We ran PBE0-D3(BJ) on r2SCAN+rVV10 geometries on the reaction Zn-O + CH3OH → Zn-OCH3 + H-O of one molecule with one Zn-O bond in Zn2SiO4 glass (at one typical 2.11 Å bond of the attacked ZnO4 unit, leaving-group O attached to 1 Si and 3 Zn, its other bonds at 83°, 85° and 125° to this one) (remark: a learned potential made the glass) and found that its theoretical electronic gap of the cell at k = 0 before the gas molecule enters is 4.85 eV, its theoretical band gap Eg of the simulation cell (Γ point, pre-reactive complex) is 5.08 eV and its theoretical Γ-point band gap of the product supercell is 4.83 eV.